{"compound": "α-alumina", "space_group": "No. 167", "system": "gallium at the aluminum position paired with carbon at the oxygen position, charge 0, spin 1, about C1 symmetry, nucleus: Al with 5 O at 1.85 to 1.99 Å and 1 C at 1.94 Å, 1.94 Å from the atom with the most spin", "method": "hybrid DFT (HSE06)", "²⁷Al C_Q [MHz]": -9.40, "EFG asymmetry parameter η": 0.32, "site spin magnetisation (Voronoi-cell integration) [electrons]": 0.037, "site-projected net spin of s character (PAW sphere) [electrons]": 0.002, "p-orbital spin population in the atom's PAW sphere [electrons]": 0.010, "d contribution to the site's PAW-sphere spin magnetisation [electrons]": 0.011}
{"compound": "baddeleyite-type hafnium oxide", "system": "nitrogen at the oxygen position paired with indium at the hafnium position, charge -1, spin 1/2, on the O site with 3 Hf at a mean 2.08 Å, about C1 symmetry, nucleus: Hf with 6 O at 2.04 to 2.23 Å and 1 N at 2.10 Å, 2.1 Å from the atom with the most spin", "method": "hybrid DFT (HSE06)", "remark": "this charge is never the stable one; the isotropic part lacks core polarization", "A_iso(¹⁷⁷Hf) [MHz]": -25.7, "axial part (A∥ − A_iso)/2 of the ¹⁷⁷Hf hyperfine tensor [MHz]": 1.06}